Computed values

hydroxylated (-111) face of monoclinic-phase HfO2 with singly coordinated OH at 2.3 nm⁻² and bridging OH at 2.3 nm⁻², band of the C-C stretch of CH bonded to two C and Ru (the lower in wavenumber of 2 such; one mode per cell) at the reacting site after the step O-H* + RuCp2 → O-Ru(C5H5)* + CpH, slab model with a cell area of 1.3 nm² by rev-vdW-DF2 (remark: not checked against measurements; the product may have lower forms) => absolute IR intensity A per cell (E-field perpendicular to the surface) 6.8 km/mol
CuCl2(s) (C2/m), etch reaction CuCl2(s) + 2 H(Me2amd)(g) → Cu(Me2amd)2(g) + 2 HCl(g) (Me2amd = N,N'-dimethylacetamidinate) by r2SCAN+rVV10 => overall reaction energy, normalized per atom removed 2.61 eV
wurtzite ZnO with Y on 12.5% of the cation sites and compensating vacancies on 6.25% of the cation sites, stress-free, one quasi-random Zn39Y6O48 cell, single domain by r2SCAN+rVV10 => clamped-ion piezoelectric coefficient e33 -0.62 C/m², ionic contribution to the piezoelectric coefficient e33 2.15 C/m², C33 at fixed internal atomic coordinates 306 GPa
H-covered Rh(100) at a coverage of 10.5 H atoms/nm², starting from the clean surface, in-plane supercell area: 1.15 nm2 by r2SCAN+rVV10 (remark: from a provisional projection; its electronic state is in doubt; r2SCAN+rVV10's magnetism here may be an artefact) => initial-state average ICOHP of the back bonds to Rh left unbroken, for surface Rh that gains 2 added H neighbors -1.33 eV, final-state average ICOHP of the unbroken back bonds to Rh of surface Rh atoms having 2 added H neighbours -1.18 eV
initially bare ZrN(100), after adsorbing 28.6 O per nm², 0.84 nm² cell by r2SCAN+rVV10 (remark: a rebuilt layer, which a real surface needn't reach; its electronic state is in doubt; the slab may be too thin) => back bonds broken per computational cell 76
reactant complex (RC) of the silylation MoI4(g) + SiH2Cl2(g) → Mo(SiHCl2)I3(g) + HI(g), triplet multiplicity by ωB97X-D3(BJ) => molar entropy at 298 K and 1 bar referenced to the isolated reactants -135.9 J/(mol K), total Hirshfeld charge of the reactant 1 fragment 0.02 e, net unpaired spin population on the atoms from the first reactant 1.99
Ru substituting for Al at the coincidence interface of Al-terminated θ-CuAl2(001) with Ti(0001), 1.08 nm² of interface per solute atom, supercell with 3:15 surface cells, rotation angle 15°, in-plane strains in Ti of 0.1% and -3.6% by DFT (PBEsol) (remark: the same calculation in r2SCAN missed its lab check; an idealized interface, with no sites tried inside the Ti; the partner has distorted; the interface was relaxed in a higher electronic state; the conductor would break within itself first; the fracture surfaces are metastable) => Rice-Wang change in work of separation per solute atom, solute on the CuAl2 fracture surface (negative if embrittling) 0.73 eV
exchange reaction RuF5(g) + SiH(CH3)3(g) → RuHF4(g) + SiF(CH3)3(g) by PBE0-D3(BJ)//ωB97X-D3(BJ) (remark: not checked against measurements) => reaction enthalpy ΔH_r (298 K) -234.4 kJ/mol
pristine (110) facet of rutile-phase SnO2, etch step NF3(g) → 2 F (each on 1 Sn) + NF (on 1 O) (NF3 breaking its N-F bond), lateral cell size: 1.29 nm² by HSE06-D3(BJ)//r2SCAN+rVV10 (remark: not checked against measurements; sensitive to the slab's thickness) => adsorption energy of the pre-reaction complex (negative if exothermic) -0.28 eV, ΔE (separated reactants → product) -3.50 eV
In-Ga-Zn oxide (amorphous, 2:3:1 metal atomic ratio), Ga atom (bonded to 4 O; 3.64 Å from the defect) at interstitial H (charge +1; as a hydroxyl; nearest metals Ga at 2.5 Å, Ga at 2.6 Å, Ga at 2.6 Å, Zn at 2.7 Å and In at 2.8 Å) by HSE06 on r2SCAN geometries (remark: such values missed their lab check; a learned potential made the glass) => ⁷¹Ga quadrupole coupling C_Q (eQV_zz/h) 16.0 MHz
In-Ga-Zn oxide (amorphous, 1:1:2 metal atomic ratio), In atom (with a share of the trapped electrons; neighbours O at 2.13, 2.18, 2.31, 2.39 and 2.46 Å; nearest metal Zn at 2.77 Å; 3.63 Å from the defect) at interstitial H (charge -1; as a hydroxyl; nearest metals Zn at 2.4 Å, Zn at 2.4 Å, Zn at 2.5 Å, Zn at 2.8 Å and In at 2.9 Å) by LAK on r2SCAN geometries (remark: such values missed their lab check, which had only other elements; a learned potential made the glass; it may ionize in a larger cell; metals trap two of the electrons, and in HSE06 such forms are almost never as stable as charge +1; includes a lasting rearrangement of the glass) => QCC C_Q for In-115 -278 MHz, electric-field-gradient (EFG) asymmetry η 0.47
Mo(CH2CHCHCH2)3* dissociation to Mo(CH2CHCHCH2)2(CH2CHCHCH)* + H* on H/Mo(110) with an initial coverage of 11.4 H atoms/nm², periodic surface cell of 1.75 square nanometres by harmonic transition-state theory on RPBE//rev-vdW-DF2 (remark: the barrier may be far too high, as the path may not begin at the reactant's lowest pose; may be too fast, as any rise to the separated fragments isn't counted; the reactant is unbound in this method, so this means little) => log10 of the forward rate constant in s⁻¹ at 200 °C 2.3, log10 of the forward rate constant in s⁻¹ at 300 °C 4.2, log10 of the forward rate constant in s⁻¹ at 400 °C 5.5